Calculated properties

[DFT (r2SCAN)] Pt3Al [I4/mcm, tetragonal], (101) facet (remark: on (101), with the saddle 0.20 eV below the gas): dissociative adsorption barrier of gas-phase H2O (r2SCAN) = 0.00 eV
[DFT (r2SCAN)] Hg3Ti6N4 [P6_3/mmc, hexagonal], (0001) facet (remark: on (0001), nearest to Hg): dissociative adsorption barrier of gas-phase H2O (r2SCAN) = 1.30 eV, activation barrier E_a for H2O(ads) dissociation calculated with the r2SCAN functional = 1.51 eV, transition-state energy E_TS for dissociative adsorption of H2O (r²SCAN) = 1.30 eV
[DFT (r2SCAN)] WGe [P4/mmm, tetragonal], (001) facet (remark: on the second side of (001), next to Ge): dissociative adsorption barrier of gas-phase H2O (r2SCAN) = 0.27 eV, activation barrier E_a for H2O(ads) dissociation calculated with the r2SCAN functional = 0.54 eV, transition-state energy E_TS for dissociative adsorption of H2O (r²SCAN) = 0.27 eV, r²SCAN co-adsorption energy of adjacent H2O fragments = -0.74 eV
[DFT (r2SCAN)] Y6Mg3O2N2Se6F2 [P-1], (1-22) surface (remark: on (1−22), with the saddle 0.91 eV below the gas): dissociative adsorption barrier of gas-phase H2O (r2SCAN) = 0.00 eV
[DFT (r2SCAN)] Fe2Co3NiGaSi [Pmn2_1, orthorhombic], (010) facet (remark: on (010), O next to Fe, H to Co, Fe and Ni): dissociative adsorption barrier of gas-phase H2O (r2SCAN) = 0.23 eV, activation barrier E_a for H2O(ads) dissociation calculated with the r2SCAN functional = 0.74 eV, transition-state energy E_TS for dissociative adsorption of H2O (r²SCAN) = 0.23 eV
[DFT (r2SCAN)] L12 Ni3Ge, (111) facet (remark: on (111), next to Ni): dissociative adsorption barrier of gas-phase H2O (r2SCAN) = 0.40 eV, activation barrier E_a for H2O(ads) dissociation calculated with the r2SCAN functional = 0.75 eV, transition-state energy E_TS for dissociative adsorption of H2O (r²SCAN) = 0.4 eV, r²SCAN co-adsorption energy of adjacent H2O fragments = -0.64 eV
[DFT (r2SCAN)] MgIr5PtZnGa4 [Imm2, orthorhombic], (010) facet (remark: on the MgIrPtZn side of (010), with the saddle 0.02 eV below the gas): dissociative adsorption barrier of gas-phase H2O (r2SCAN) = 0.00 eV
[DFT (r2SCAN)] Fe3Ni18Al2B6 [R-3m, rhombohedral], (0001) facet (remark: on (0001), next to Ni): dissociative adsorption barrier of gas-phase H2O (r2SCAN) = 0.24 eV, activation barrier E_a for H2O(ads) dissociation calculated with the r2SCAN functional = 0.88 eV, transition-state energy E_TS for dissociative adsorption of H2O (r²SCAN) = 0.24 eV, r²SCAN co-adsorption energy of adjacent H2O fragments = -0.55 eV
[DFT (r2SCAN)] Ta2HgC [P-3m1, trigonal], (0001) facet (remark: on (0001), nearest to Hg): dissociative adsorption barrier of gas-phase H2O (r2SCAN) = 1.36 eV, activation barrier E_a for H2O(ads) dissociation calculated with the r2SCAN functional = 1.56 eV, transition-state energy E_TS for dissociative adsorption of H2O (r²SCAN) = 1.36 eV
[DFT (r2SCAN)] Ga9Ge2SiBiAs5 [C2, monoclinic], (100) facet (remark: on the GaAs side of (100), O next to Ga, H to As): dissociative adsorption barrier of gas-phase H2O (r2SCAN) = 0.04 eV, activation barrier E_a for H2O(ads) dissociation calculated with the r2SCAN functional = 0.83 eV, transition-state energy E_TS for dissociative adsorption of H2O (r²SCAN) = 0.04 eV, r²SCAN co-adsorption energy of adjacent H2O fragments = -0.46 eV
[DFT (r2SCAN)] Zr3Hg2C2 [R-3m, rhombohedral], (0001) facet (remark: on (0001), nearest to Hg): dissociative adsorption barrier of gas-phase H2O (r2SCAN) = 0.98 eV, activation barrier E_a for H2O(ads) dissociation calculated with the r2SCAN functional = 1.28 eV, transition-state energy E_TS for dissociative adsorption of H2O (r²SCAN) = 0.98 eV
[DFT (r2SCAN)] W3Pd [P4/nmm], (001) surface (remark: on (001), next to Pd): dissociative adsorption barrier of gas-phase H2O (r2SCAN) = 0.46 eV, activation barrier E_a for H2O(ads) dissociation calculated with the r2SCAN functional = 1.01 eV, transition-state energy E_TS for dissociative adsorption of H2O (r²SCAN) = 0.46 eV
[DFT (r2SCAN)] TaNbSn [P4/nmm, tetragonal], (001) facet (remark: on (001), next to Sn): dissociative adsorption barrier of gas-phase H2O (r2SCAN) = 0.94 eV, activation barrier E_a for H2O(ads) dissociation calculated with the r2SCAN functional = 1.08 eV, transition-state energy E_TS for dissociative adsorption of H2O (r²SCAN) = 0.94 eV, r²SCAN co-adsorption energy of adjacent H2O fragments = 0.24 eV
[DFT (r2SCAN)] Rh4GeB [Pnma, orthorhombic], (001) facet (remark: on (001), next to Rh): dissociative adsorption barrier of gas-phase H2O (r2SCAN) = 0.26 eV, activation barrier E_a for H2O(ads) dissociation calculated with the r2SCAN functional = 0.89 eV, transition-state energy E_TS for dissociative adsorption of H2O (r²SCAN) = 0.26 eV, r²SCAN co-adsorption energy of adjacent H2O fragments = -0.93 eV
[DFT (r2SCAN)] In31Bi29O [Cm, monoclinic], (001) facet (remark: on the InBi14 side of (001), with the saddle 0.33 eV below the gas): dissociative adsorption barrier of gas-phase H2O (r2SCAN) = 0.00 eV